DFT results

compound & space group & case & method & distance r(Be–O) to the 6th nearest O (counting atoms neighbouring Be or its site before relaxation) [angstrom] & stretching constant k(Be–O) for the 6th nearest O among atoms neighboring Be or its starting site [eV/Å²] \\
\hline
rutile SnO₂ & P4₂/mnm & substitutional Be on the Sn site, net charge -2, off-centre Be in the optimised geometry & HSE & 2.68 & -1.6 \\